Simulation summary

[r²SCAN] BaPt6Ga12 (R-3m): reflectance at a wavelength of 450 nm = 58 %, reflectance at a wavelength of 550 nm = 57 %, reflectance at a wavelength of 633 nm = 59 %, reflectance at a wavelength of 650 nm = 59 %
[r²SCAN] Y8Ru3Au2 (Cmmm): reflectance at a wavelength of 450 nm = 48 %, reflectance at a wavelength of 550 nm = 52 %, reflectance at a wavelength of 633 nm = 51 %, reflectance at a wavelength of 650 nm = 51 %
[r²SCAN] ScZrAg6 (Pmm2): reflectance at a wavelength of 450 nm = 43 %, reflectance at a wavelength of 550 nm = 52 %, reflectance at a wavelength of 633 nm = 57 %, reflectance at a wavelength of 650 nm = 57 %
[r²SCAN] orthorhombic titanium(II) sulfide (Pnma): reflectance at a wavelength of 450 nm = 47 %, reflectance at a wavelength of 550 nm = 49 %, reflectance at a wavelength of 633 nm = 49 %, reflectance at a wavelength of 650 nm = 49 %